Simulation summary

formula & symmetry & case & functional & remark & surface formation energy [J m-2] \\
\hline
BeSnAsP & Cc & (10-1) surface & r2SCAN+rVV10 & - & 1.10 \\
YMoN2 & P-1 & (111) surface & r2SCAN & may be polar & 1.26 \\
SmPdCd & P-62m & (10-10) surface & r2SCAN & - & 1.16 \\
intermetallic Fe$_{13}$Pt$_{3}$ & #221 & (221) surface plane & r2SCAN & - & 2.42 \\
silver orthosilicate & #86 & (110) surface plane & PBEsol & - & 0.65 \\
ordered Mg$_{0.5}$Cd$_{0.5}$Te & #115 & (001) surface plane & r2SCAN & - & 0.37 \\
AgAl5S8 & F-43m & (311) surface & r2SCAN+rVV10 & - & 0.67 \\
intermetallic Co$_{3}$InSn$_{2}$ & #191 & (0001) surface plane & PBEsol & - & 1.41 \\
orthorhombic neodymium cobalt oxide & - & (120) surface plane, no spin & r2SCAN & - & 1.95 \\
Mn14FeGa & Cmmm & (001) surface & r2SCAN & - & 1.61 \\
ordered Sn$_{0.5}$Ge$_{0.5}$O$_{2}$ & #82 & (101) surface plane & r2SCAN & - & 0.66 \\
intermetallic Ca$_{4}$Rh$_{3}$ & #220 & (111) surface plane & r2SCAN & perhaps lowered by a distortion & 0.27 \\
RbScO$_{2}$ (rubidium scandium oxide) & #166 & (10-14) surface plane & r2SCAN & - & 0.46 \\
YHf$_{5}$N$_{6}$ (yttrium hafnium nitride) & #12 & (131) surface plane & r2SCAN & - & 1.57 \\
ordered Cd$_{0.2}$Zn$_{0.8}$O & #156 & (10-11) surface plane & r2SCAN & may be polar & 1.08 \\
intermetallic BaZn$_{3}$Al$_{2}$ & #63 & (111) surface plane & r2SCAN+rVV10 & - & 0.85 \\
A15 niobium-three-tin & - & (100) surface plane & r2SCAN & - & 2.05 \\
intermetallic Er$_{2}$Pd$_{3}$Ga$_{5}$ & #36 & (132) surface plane & r2SCAN & - & 1.18 \\
Ta$_{3}$AlC$_{2}$ (tantalum aluminum carbide) & #194 & (10-11) surface plane & r2SCAN & - & 2.53 \\
Sc$_{4}$GeTe$_{3}$ & #221 & (100) surface plane & r2SCAN & - & 0.42 \\
Sn4As3 & R-3m & (0001) surface & r2SCAN+rVV10 & - & 0.52 \\
MgTe & F-43m & (110) surface & r2SCAN+rVV10 & - & 0.47 \\
indium(II) sulfide & #156 & (01-13) surface plane & r2SCAN+rVV10 & perhaps lowered by a distortion & 0.34 \\
MgZnSnO$_{4}$ (magnesium zinc tin oxide) & #74 & (110) surface plane & r2SCAN & may be polar & 1.80 \\